formula & symmetry & case & functional & result \\
\hline
CuAu2TaTe4 & P-42c & - & AMSET without the carriers' screening of phonons (r2SCAN's bands fitted to HSE06's, with spin-orbit coupling) & fraction of electron scattering due to polar phonons in the pure crystal at 600 K 86 %; best-to-worst-axis S²σ ratio at 600 K from AMSET, at the electron concentration that maximizes the best-axis S²σ 4.2; AMSET power factor at 600 K and optimal electron doping along the most favourable axis 15.1 μW/(cm K²); electrical conductivity σ calculated with AMSET for 10¹⁹ cm⁻³ electron doping at 600 K 20 S/cm; μn from AMSET at 600 K and 10¹⁹ electrons/cm³ 12 cm²/(V s) \\
orthorhombic ZnGaON & Pmc21 & - & AMSET without the carriers' screening of phonons (r2SCAN's bands fitted to HSE06's, with spin-orbit coupling) & fraction of electron scattering due to polar phonons in the pure crystal at 600 K 96 %; best-to-worst-axis S²σ ratio at 600 K from AMSET, at the electron concentration that maximizes the best-axis S²σ 1.1; AMSET power factor at 600 K and optimal electron doping along the most favourable axis 3.0 μW/(cm K²); electrical conductivity σ calculated with AMSET for 10¹⁹ cm⁻³ electron doping at 600 K 89 S/cm; μn from AMSET at 600 K and 10¹⁹ electrons/cm³ 56 cm²/(V s) \\
orthorhombic ordered K0.5Na0.5AlSb4 & Pmn21 & temperature: 600, bands: hse06, carriers: electrons, doping: 19 & AMSET without the carriers' screening of phonons (r2SCAN's bands fitted to HSE06's, with spin-orbit coupling) & fraction of electron scattering due to polar phonons in the pure crystal at 600 K 79 %; 1/τ_POP (electrons, pure crystal, 600 K) 54.9 per ps; electrical conductivity σ calculated with AMSET for 10¹⁹ cm⁻³ electron doping at 600 K 110 S/cm; Seebeck coefficient calculated with AMSET at 600 K and an electron concentration of 10¹⁹ cm⁻³ -337 μV K⁻¹ \\
GeSb2Te & R3m & temperature: 600, bands: hse06, carriers: electrons, doping: 19 & AMSET without the carriers' screening of phonons (r2SCAN's bands fitted to HSE06's, with spin-orbit coupling) & fraction of electron scattering due to polar phonons in the pure crystal at 600 K 55 %; 1/τ_POP (electrons, pure crystal, 600 K) 16.0 per ps; electrical conductivity σ calculated with AMSET for 10¹⁹ cm⁻³ electron doping at 600 K 849 S/cm; Seebeck coefficient calculated with AMSET at 600 K and an electron concentration of 10¹⁹ cm⁻³ -156 μV K⁻¹ \\
orthorhombic InSbTe & Pnma & temperature: 600, bands: hse06, carriers: electrons, doping: 19 & AMSET without the carriers' screening of phonons (r2SCAN's bands fitted to HSE06's, with spin-orbit coupling) & fraction of electron scattering due to polar phonons in the pure crystal at 600 K 78 %; 1/τ_POP (electrons, pure crystal, 600 K) 47.0 per ps; electrical conductivity σ calculated with AMSET for 10¹⁹ cm⁻³ electron doping at 600 K 99 S/cm; Seebeck coefficient calculated with AMSET at 600 K and an electron concentration of 10¹⁹ cm⁻³ -370 μV K⁻¹ \\
Cu2AgSnP7 & P21/m & temperature: 600, bands: hse06, carriers: electrons, doping: 19 & AMSET without the carriers' screening of phonons (r2SCAN's bands fitted to HSE06's, with spin-orbit coupling) & fraction of electron scattering due to polar phonons in the pure crystal at 600 K 76 %; 1/τ_POP (electrons, pure crystal, 600 K) 12.5 per ps; electrical conductivity σ calculated with AMSET for 10¹⁹ cm⁻³ electron doping at 600 K 180 S/cm; Seebeck coefficient calculated with AMSET at 600 K and an electron concentration of 10¹⁹ cm⁻³ -435 μV K⁻¹ \\
monoclinic AgAs2 & P21/c & temperature: 600, carriers: electrons, doping: 19 & DFT (r2SCAN) & fraction of electron scattering due to polar phonons in the pure crystal at 600 K 62 %; 1/τ_POP (electrons, pure crystal, 600 K) 17.6 per ps; electrical conductivity σ calculated with AMSET for 10¹⁹ cm⁻³ electron doping at 600 K 213 S/cm; CBM deformation potential E_def 3.1 eV; high-frequency dielectric constant used as input to AMSET 16.2; total (electronic + ionic) dielectric constant passed to AMSET 17.7 \\
Bi2Se2S & Pnma & - & AMSET without the carriers' screening of phonons (r2SCAN's bands fitted to HSE06's, with spin-orbit coupling) & fraction of electron scattering due to polar phonons in the pure crystal at 600 K 97 %; best-to-worst-axis S²σ ratio at 600 K from AMSET, at the electron concentration that maximizes the best-axis S²σ 1.5; AMSET power factor at 600 K and optimal electron doping along the most favourable axis 6.0 μW/(cm K²); electrical conductivity σ calculated with AMSET for 10¹⁹ cm⁻³ electron doping at 600 K 34 S/cm; μn from AMSET at 600 K and 10¹⁹ electrons/cm³ 21 cm²/(V s) \\
AgCuSiTe3 & Cc & temperature: 600, bands: hse06, carriers: electrons, doping: 19 & AMSET without the carriers' screening of phonons (r2SCAN's bands fitted to HSE06's, with spin-orbit coupling) & fraction of electron scattering due to polar phonons in the pure crystal at 600 K 66 %; 1/τ_POP (electrons, pure crystal, 600 K) 40.1 per ps; Seebeck coefficient calculated with AMSET at 600 K and an electron concentration of 10¹⁹ cm⁻³ -388 μV K⁻¹ \\
trigonal ordered RbNaSnSbBr0.5Cl0.5 & P-3m1 & - & AMSET without the carriers' screening of phonons (r2SCAN's bands fitted to HSE06's, with spin-orbit coupling) & fraction of electron scattering due to polar phonons in the pure crystal at 600 K 84 %; best-to-worst-axis S²σ ratio at 600 K from AMSET, at the electron concentration that maximizes the best-axis S²σ 34.2; AMSET power factor at 600 K and optimal electron doping along the most favourable axis 39.0 μW/(cm K²); electrical conductivity σ calculated with AMSET for 10¹⁹ cm⁻³ electron doping at 600 K 41 S/cm; μn from AMSET at 600 K and 10¹⁹ electrons/cm³ 26 cm²/(V s) \\
triclinic ordered Tl2SiTe2.5Se0.5 & P-1 & - & AMSET without the carriers' screening of phonons (r2SCAN's bands fitted to HSE06's, with spin-orbit coupling) & fraction of electron scattering due to polar phonons in the pure crystal at 600 K 95 %; best-to-worst-axis S²σ ratio at 600 K from AMSET, at the electron concentration that maximizes the best-axis S²σ 2.9; AMSET power factor at 600 K and optimal electron doping along the most favourable axis 12.3 μW/(cm K²); electrical conductivity σ calculated with AMSET for 10¹⁹ cm⁻³ electron doping at 600 K 18 S/cm; μn from AMSET at 600 K and 10¹⁹ electrons/cm³ 11 cm²/(V s) \\
sulvanite Cu3NbTe4 & P-43m & temperature: 600, bands: hse06, carriers: electrons, doping: 19 & AMSET without the carriers' screening of phonons (r2SCAN's bands fitted to HSE06's, with spin-orbit coupling) & fraction of electron scattering due to polar phonons in the pure crystal at 600 K 78 %; 1/τ_POP (electrons, pure crystal, 600 K) 23.7 per ps; electrical conductivity σ calculated with AMSET for 10¹⁹ cm⁻³ electron doping at 600 K 45 S/cm; Seebeck coefficient calculated with AMSET at 600 K and an electron concentration of 10¹⁹ cm⁻³ -504 μV K⁻¹ \\